DFT results

We ran ωB97M-V//ωB97X-D3(BJ) on the encounter complex for gas-phase formation of Ga(N(CH₃)₂)(CH₃)₂ and SiH₃CH₃ from Ga(CH₃)₃ and SiH₃N(CH₃)₂ by ligand exchange (2S+1 = 1) (remark: not checked against measurements) and found that its enthalpy relative to the separated reactants at 298 K is -69.8 kJ mol⁻¹.

When the product complex for the gas-phase ligand-exchange reaction TiCl₄ + Al(C₂H₅)₃ → Ti(C₂H₅)Cl₃ + Al(C₂H₅)₂Cl (2S+1 = 1) is calculated with PW6B95-D3(BJ)//ωB97X-D3(BJ) (remark: not checked against measurements), the enthalpy relative to the separated reactants at 298 K is -105.6 kJ mol⁻¹.

We ran PBE0-D3(BJ)//ωB97X-D3(BJ) on the reactant complex of the gas-phase reaction Si(CH3)2(N(CH3)2)2 + SiH3OH → Si(CH3)2(OSiH3)(N(CH3)2) + HN(CH3)2 (singlet; second reactant: a molecular model of a lone silanol, in its smallest model; surface modeled: silica) (remark: not checked against measurements) and found that its enthalpy relative to the separated reactants at 298 K is -38.2 kJ mol⁻¹.

When the product complex of the gas-phase ligand exchange Nb(CH3)3Cl2 + Al(CH3)3 → Nb(CH3)4Cl + Al(CH3)2Cl (singlet) is calculated with PBE0-D3(BJ)//ωB97X-D3(BJ) (remark: not checked against measurements), the enthalpy relative to the separated reactants at 298 K is -67.1 kJ mol⁻¹.

When the product complex of the gas-phase ligand exchange Pt(MeCp)(CH3)3 + BH3 → PtH(MeCp)(CH3)2 + BH2CH3 (2S+1 = 1) is calculated with PW6B95-D3(BJ)//ωB97X-D3(BJ) (remark: not checked against measurements), the enthalpy relative to the separated reactants at 298 K is -90.8 kJ mol⁻¹.

When the product complex for the gas-phase ligand-exchange reaction MoCl₄ + AlH(CH₃)₂ → MoHCl₃ + Al(CH₃)₂Cl (triplet electronic state) is calculated with PW6B95-D3(BJ)//ωB97X-D3(BJ) (remark: not checked against measurements), the enthalpy relative to the separated reactants at 298 K is -144.5 kJ mol⁻¹.

When the reactant complex of the gas-phase reaction Si(OCH3)3(CH2CH2CH3) + Si(CH3)(OSiH3)3 → Si(CH3)(OCH3)2(CH2CH2CH3) + Si(OCH3)(OSiH3)3 (singlet; second reactant: a molecular model of a methyl; surface modeled: a low-k organosilicate) is calculated with ωB97M-V//ωB97X-D3(BJ) (remark: not checked against measurements), the enthalpy relative to the separated reactants at 298 K is -32.3 kJ mol⁻¹.

When the product complex for the gas-phase ligand-exchange reaction Ti(CH₃)Cl₃ + BH₃ → TiHCl₃ + BH₂CH₃ (2S+1 = 1) is calculated with ωB97M-V//ωB97X-D3(BJ) (remark: not checked against measurements), the enthalpy relative to the separated reactants at 298 K is -152.8 kJ mol⁻¹.

When the reactant complex of the gas-phase ligand exchange MoO2(acac)2 + AlH3 → MoH(O)2(acac) + AlH2(acac) (singlet; acac: acetylacetonate) is calculated with r2SCAN-D4//ωB97X-D3(BJ) (ωB97X-V for some structures) (remark: not checked against measurements), the enthalpy relative to the separated reactants at 298 K is -128.4 kJ mol⁻¹.

We ran ωB97M-V//ωB97X-D3(BJ) on the ScBr₃···HI precursor complex on the gas-phase protolysis pathway to ScBr₂I + HBr (2S+1 = 1) (remark: not checked against measurements) and found that its enthalpy relative to the separated reactants at 298 K is -55.5 kJ mol⁻¹.

When the product complex of the gas-phase ligand exchange MoO2Cl2 + SiH(CH3)3 → MoH(O)2Cl + SiCl(CH3)3 (singlet) is calculated with r2SCAN-D4//ωB97X-D3(BJ) (remark: not checked against measurements), the enthalpy relative to the separated reactants at 298 K is 1.1 kJ mol⁻¹.

When the pre-reactive complex in the gas-phase reaction of HfI₄ with SiH(OSiH₃)₃ to give HfHI₃ and SiI(OSiH₃)₃ (singlet; second reactant: a molecular model of a hydride; surface modeled: silica) is calculated with PBE0-D3(BJ)//ωB97X-D3(BJ) (remark: not checked against measurements), the enthalpy relative to the separated reactants at 298 K is -38.5 kJ mol⁻¹.

We ran r2SCAN-D4//ωB97X-D3(BJ) on the product complex of the gas-phase ligand exchange Mo(CH2CHCH2)Cp(CO)2 + SiH2Cl2 → MoCpCl(CO)2 + SiH2ClCH2CHCH2 (singlet) (remark: not checked against measurements) and found that its enthalpy relative to the separated reactants at 298 K is 17.4 kJ mol⁻¹.

We ran ωB97M-V//ωB97X-D3(BJ) on the reactant complex of the gas-phase reaction Al(CH3)3 + B(OH)(OSiH3)2 → Al(OB(OSiH3)2)(CH3)2 + CH4 (singlet; second reactant: a molecular model of boron's hydroxyl; surface modeled: silica) (remark: not checked against measurements) and found that its enthalpy relative to the separated reactants at 298 K is -64.7 kJ mol⁻¹.

We ran PW6B95-D3(BJ)//ωB97X-D3(BJ) on the pre-reactive complex in the gas-phase reaction of HfCl₄ with C₆H₅OH to give Hf(OC₆H₅)Cl₃ and HCl (singlet; second reactant: a molecular model of a phenolic hydroxyl; surface modeled: an oxidised carbon mask, or a resist) (remark: not checked against measurements) and found that its enthalpy relative to the separated reactants at 298 K is -58.6 kJ mol⁻¹.

When the product complex for the gas-phase ligand-exchange reaction InF₃ + AlI₃ → InF₂I + AlFI₂ (2S+1 = 1) is calculated with ωB97M-V//ωB97X-D3(BJ) (remark: not checked against measurements), the enthalpy relative to the separated reactants at 298 K is -349.5 kJ mol⁻¹.